DFT results

Calculations on V_O + N near the interface of a-Al2O3 on a-InGaZn4O7 (6.4 angstroms inside the InGaZn4O7 (amorphous) from interface 1) with TASK (remark: one site in one model; the glass itself may hold the carrier; the passivant doesn't stay bonded at the defect; a nearby site is lower; a lower state of another sort isn't counted; includes a wider rearrangement of the stack; the same calculation in HSE06 missed its lab check) yield a trap energy E_T − E_V for the +5/+3 transition, with respect to the a-InGaZn4O7 valence band of 0.19 eV and a trap energy E_T − E_V for the +5/+2 transition, with respect to the a-InGaZn4O7 valence band of 0.35 eV.
Calculations on Ga_Hf near the a-HfO2/a-InGaZn4O7 interface (interface 2, depth 6.0 Å into a-HfO2, 6 oxygen neighbors) with r2SCAN meta-GGA (remark: one site in one model; one charge is only metastable; the glass itself may hold the carrier; involves a charge at which the stack's own anions bond to each other; the same calculation in HSE06 missed its lab check) yield a trap energy E_T − E_V for the +2/+1 transition, with respect to the a-InGaZn4O7 valence band of -0.83 eV.